| Crystal | Space group | System | Theory | Remark | Result |
|---|---|---|---|---|---|
| MgVRu2(110) slab | P4/mmm | 8.4 Å slab | TM | - | calculated band gap E_g 0.00 eV |
| Hf2Zr4CN5 | Pmmm | point defect As_N (site 1 of 3), 1-in-20 replacement | BEEF-vdW | doubtful: it includes the strain energy of another functional's geometry | ΔE_sub 4.54 eV |
| Ni4Zn | - | slab cut parallel to the (110) plane, thickness ≈ 12 Å, indexed as {210} in the underlying cubic cell | GGA-PBEsol | - | work function Φ 4.61 eV |
| Fe2Pd8Ag(100) slab | C2/m | 19.8 Å slab | HSE12 | doubtful: the cells may be in different spin or electronic states, so their differences needn't come from the stated change | magnetic moment per atom 0.85 Bohr magnetons per atom |
| Li2UN2 | P-3m1 | neutral U vacancy, 30-atom cell, from the pure elements | r²SCAN | - | ΔE_f 1.37 eV |
| Lu2SbPO8 | P-42m | - | MACE-MPA-0 (machine-learned potential) | - | maximum zone-centre phonon frequency ω_max of the modelled cell 876.7 cm-1 |
| Cd3ZnS3Te | P1 | - | HSE | - | calculated widest band gap in the vicinity of the Fermi level 1.449 eV; calculated HOMO-LUMO gap 1.449 eV |
| MgHf2Ni2 | P4/mbm | - | HSE | - | calculated band gap E_g 0.00 eV |